Computed values

stack of monoclinic HfO2(010) between Pt(111) electrodes | r2SCAN (remark: one small model of the interface) | areal density of electrons transferred to the electrode (Bader): 0.63 per nm²
Pt(111)/amorphous SiO2/Pt(111) MIM structure | PBEsol (remark: one small model of the interface) | areal density of electrons transferred to the electrode (Bader): 0.08 per nm²
a stack of monoclinic HfO2(010) between TiN(001) electrodes | HSE06 (remark: one small model of the interface) | areal density of electrons transferred to the electrode (Bader): -1.04 per nm²
stack of monoclinic HfO2(001) between TaC(001) electrodes | PBEsol (remark: one small model of the interface) | areal density of electrons transferred to the electrode (Bader): -0.98 per nm²